isolated neutral Ne–Xe atom pair, lowest electronic state found, unrestricted calculation by scalar-relativistic r2SCAN → net number of unpaired electrons at 0.2 Å 2, net number of unpaired electrons at 0.25 Å 2, net number of unpaired electrons at 0.3 Å 2, net number of unpaired electrons at 0.35 Å 2, net number of unpaired electrons at 0.4 Å 2, net number of unpaired electrons at 0.45 Å 2
an isolated pair of neutral Ni and Nb atoms, lowest electronic state found, spin-unrestricted by scalar-relativistic LDA (remark: unlike r2SCAN's) → net number of unpaired electrons at 0.6 Å 3
isolated neutral Cu–Rb atom pair, lowest electronic state found, unrestricted calculation by scalar-relativistic r2SCAN → net number of unpaired electrons at 0.6 Å 2, net number of unpaired electrons at 0.7 Å 0.00, net number of unpaired electrons at 0.8 Å 0.00, net number of unpaired electrons at 0.9 Å 0.00, net number of unpaired electrons at 1 Å 0.00, net number of unpaired electrons at 1.1 Å 0.00
isolated neutral Ne–Si atom pair, lowest electronic state found, unrestricted calculation by scalar-relativistic Hartree-Fock (remark: unlike r2SCAN's) → net number of unpaired electrons at 0.1 Å 2, net number of unpaired electrons at 0.125 Å 2
isolated neutral Fe–Bi atom pair, lowest electronic state found, unrestricted calculation by scalar-relativistic LDA (remark: unlike r2SCAN's) → net number of unpaired electrons at 0.4 Å 1, net number of unpaired electrons at 0.7 Å 1, net number of unpaired electrons at 0.9 Å 1, net number of unpaired electrons at 1.2 Å 1, net number of unpaired electrons at 1.4 Å 1, net number of unpaired electrons at 1.5 Å 1
isolated neutral Fe–Sb atom pair, lowest electronic state found, unrestricted calculation by scalar-relativistic LDA (remark: unlike r2SCAN's) → net number of unpaired electrons at 2.2 Å 3
isolated neutral Rb–Rh atom pair, lowest electronic state found, unrestricted calculation by scalar-relativistic PBE0 (remark: unlike r2SCAN's) → net number of unpaired electrons at 0.4 Å 2
isolated neutral F–W atom pair, lowest electronic state found, unrestricted calculation by scalar-relativistic r2SCAN → net number of unpaired electrons at 0.5 Å 1, net number of unpaired electrons at 0.6 Å 1, net number of unpaired electrons at 0.7 Å 1, net number of unpaired electrons at 0.8 Å 1, net number of unpaired electrons at 0.9 Å 1, net number of unpaired electrons at 1 Å 1
isolated neutral Ca–In atom pair, lowest electronic state found, unrestricted calculation by scalar-relativistic r2SCAN → net number of unpaired electrons at 2 Å 3, net number of unpaired electrons at 2.2 Å 3, net number of unpaired electrons at 2.4 Å 3, net number of unpaired electrons at 2.6 Å 3
an isolated pair of neutral Pd and Bi atoms, lowest electronic state found, spin-unrestricted by scalar-relativistic PBE0 (remark: unlike r2SCAN's) → net number of unpaired electrons at 0.6 Å 3, net number of unpaired electrons at 2.2 Å 3
isolated neutral Mn–Cs atom pair, lowest electronic state found, unrestricted calculation by scalar-relativistic ωB97M-V (remark: unlike r2SCAN's) → net number of unpaired electrons at 1.5 Å 2, net number of unpaired electrons at 1.6 Å 2, net number of unpaired electrons at 3.25 Å 6
isolated neutral Mg–Al atom pair, lowest electronic state found, unrestricted calculation by scalar-relativistic r2SCAN → net number of unpaired electrons at 1.4 Å 3, net number of unpaired electrons at 1.5 Å 3, net number of unpaired electrons at 1.6 Å 3, net number of unpaired electrons at 1.8 Å 3, net number of unpaired electrons at 2 Å 3, net number of unpaired electrons at 2.2 Å 1
isolated neutral Se–Nb atom pair, lowest electronic state found, unrestricted calculation by scalar-relativistic ωB97M-V (remark: unlike r2SCAN's) → net number of unpaired electrons at 1.2 Å 1
isolated neutral Nb–Ag atom pair, lowest electronic state found, unrestricted calculation by scalar-relativistic r2SCAN → net number of unpaired electrons at 0.8 Å 4, net number of unpaired electrons at 0.9 Å 4, net number of unpaired electrons at 1 Å 4, net number of unpaired electrons at 1.1 Å 4, net number of unpaired electrons at 1.2 Å 4, net number of unpaired electrons at 1.3 Å 4
isolated neutral Br–Pb atom pair, lowest electronic state found, unrestricted calculation by scalar-relativistic r2SCAN → net number of unpaired electrons at 0.35 Å 1, net number of unpaired electrons at 0.4 Å 3, net number of unpaired electrons at 0.45 Å 3, net number of unpaired electrons at 0.5 Å 3, net number of unpaired electrons at 0.6 Å 3, net number of unpaired electrons at 0.7 Å 3
isolated neutral Ti–Zn atom pair, lowest electronic state found, unrestricted calculation by scalar-relativistic Hartree-Fock (remark: unlike r2SCAN's) → net number of unpaired electrons at 0.2 Å 4
an isolated pair of neutral Pd and Tl atoms, lowest electronic state found, spin-unrestricted by scalar-relativistic r2SCAN → net number of unpaired electrons at 1 Å 3, net number of unpaired electrons at 1.1 Å 3, net number of unpaired electrons at 1.2 Å 3, net number of unpaired electrons at 1.3 Å 1, net number of unpaired electrons at 1.4 Å 1, net number of unpaired electrons at 1.5 Å 1
isolated neutral Na–Sb atom pair, lowest electronic state found, unrestricted calculation by scalar-relativistic r2SCAN → net number of unpaired electrons at 1.8 Å 2, net number of unpaired electrons at 2 Å 2, net number of unpaired electrons at 2.2 Å 2, net number of unpaired electrons at 2.4 Å 2, net number of unpaired electrons at 2.6 Å 2
an isolated pair of neutral H and Si atoms, lowest electronic state found, spin-unrestricted by scalar-relativistic LDA (remark: unlike r2SCAN's) → net number of unpaired electrons at 0.5 Å 1
isolated neutral Zn–Xe atom pair, lowest electronic state found, unrestricted calculation by scalar-relativistic Hartree-Fock (remark: unlike r2SCAN's) → net number of unpaired electrons at 0.6 Å 2
isolated neutral Se–Sn atom pair, lowest electronic state found, unrestricted calculation by scalar-relativistic r2SCAN → net number of unpaired electrons at 1.4 Å 0.00, net number of unpaired electrons at 1.5 Å 0.00, net number of unpaired electrons at 1.6 Å 0.00, net number of unpaired electrons at 1.8 Å 0.00, net number of unpaired electrons at 2 Å 0.00, net number of unpaired electrons at 2.2 Å 0.00
isolated neutral Te–Ba atom pair, lowest electronic state found, unrestricted calculation by scalar-relativistic Hartree-Fock (remark: unlike r2SCAN's) → net number of unpaired electrons at 0.6 Å 4, net number of unpaired electrons at 0.8 Å 6, net number of unpaired electrons at 2 Å 2
isolated neutral Zr–Pb atom pair, lowest electronic state found, unrestricted calculation by scalar-relativistic r2SCAN (remark: spin-contaminated, so the true ground state's may differ) → net number of unpaired electrons at 0.5 Å 2, net number of unpaired electrons at 2.2 Å 0.00
an isolated pair of neutral Li and Ta atoms, lowest electronic state found, spin-unrestricted by scalar-relativistic Hartree-Fock (remark: unlike r2SCAN's) → net number of unpaired electrons at 0.4 Å 4, net number of unpaired electrons at 0.45 Å 4, net number of unpaired electrons at 1.3 Å 6, net number of unpaired electrons at 1.4 Å 6, net number of unpaired electrons at 1.5 Å 6, net number of unpaired electrons at 1.6 Å 6